- K2PtCl5 [P4/mmm]: HSEsol calculated band gap 0.73 eV